Simulation summary

Q: What does G0W0 from r2SCAN, with the vacuum from r2SCAN give for the gamma-anhydrous calcium sulfate (10-10) surface [P6222]?
A: The EA (G0W0, most stable surface) is 0.64 eV and the ionisation potential of the most stable crystal face from one-shot GW is 10.03 eV.